Simulation summary

r²SCAN+U gives MnO7P2 (space group P-1) a Mn 3d orbital occupancy per atom of 4.7, a centroid of the occupied Mn 3d PDOS (E_VBM = 0) of -4.24 eV, a P 3p orbital occupancy per atom of 1.1, a centroid of the occupied P 3p PDOS (E_VBM = 0) of -5.43 eV, an O 2p orbital occupancy per atom of 5.0 and a centroid of the occupied O 2p PDOS (E_VBM = 0) of -3.07 eV. r2SCAN predicts that Sr2MgZn4Sn3 (space group P-4m2) has a Mg quadrupolar coupling constant C_Q (absolute value) of 6.95 MHz and a highest Mg NQR frequency of 2.09 MHz.